* ordered Ta2.5Nb2.5Mn (#25), Pmm2 ordered phase, 52% dissimilar pairs: optB88-vdW (remark: doubtful: it includes the strain energy of another functional's geometry) total-energy difference E − E(ordered Pmmm) 6.528 meV atom⁻¹
* Hf3N4Nb (#15): optPBE-vdW (remark: doubtful: it includes the strain energy of another functional's geometry) total-energy difference E − E(ordered Pmmm) -10.56 meV atom⁻¹
* FeNi4Pd2Pt (#6): BEEF-vdW (remark: doubtful: it includes the strain energy of another functional's geometry) total-energy difference E − E(ordered Pmmm) 2.752 meV atom⁻¹
* TaNi3AlGa (Pmm2): MACE-MPA-0 (machine-learned potential) total-energy difference E − E(ordered Pmmm) 1.859 meV atom⁻¹
* Cd2PbSe4Sn (#25): PBEsol total-energy difference E − E(ordered Pmmm) -15.50 meV atom⁻¹
* AgAuBa2In (#59): PET-MAD-S 1.6 (machine-learned potential) total-energy difference E − E(ordered Pmmm) -1.949 meV atom⁻¹
* AlGaMo4W2 (#2), P-1 configuration: HSE06 (remark: doubtful: it includes the strain energy of another functional's geometry) total-energy difference E − E(ordered Pmmm) -0.777 meV atom⁻¹
* PbCdSn2TeSe3 (Pmm2): PBEsol total-energy difference E − E(ordered Pmmm) 2.809 meV atom⁻¹